Calculated properties

WSSe (space group Pmma), V(W)[0] center (next to 4 S and 2 Se), 24 atoms/cell | rVV10 | theoretical gap between filled and empty levels 0.000 eV
hexagonal delafossite YCuO₂, Ce(Y) center, 1 in every 8 substituted | HSE12 | theoretical gap between filled and empty levels 2.928 eV | net spin moment of the cell 1 μB | largest spin moment on one atom 0.971 μB
ε-indium monoselenide, Re(In) center (site 1 of 2), doped with 25% rhenium | HSE06+D3(BJ) | theoretical gap between filled and empty levels 0.000 eV | net spin moment of the cell 0.000 μB | largest spin moment on one atom 0.000 μB
Ba3Rh2BiO9 (space group P-3m1), neutral Rh vacancy, 30-atom cell | TM (remark: doubtful: the moment doesn't fit the electron count, so bands are partly filled on this k-mesh) | theoretical gap between filled and empty levels 0.000 eV
CaCuPtO₄ (space group Imma) | WC | theoretical gap between filled and empty levels 0.118 eV
2H delafossite copper(I) aluminate, Se(Al) center, 1 in every 8 substituted | DFT-PBEsol | theoretical gap between filled and empty levels 0.000 eV
Ge₃Si (space group C2), V(Ge)[0] center (site 3 of 5), 24 atoms/cell | DFT-r2SCAN | theoretical gap between filled and empty levels 0.000 eV
Pb3S2Se (space group Cm), neutral S-on-Pb antisite (site 6 of 6), 36-atom cell | DFT-PBEsol | theoretical gap between filled and empty levels 0.000 eV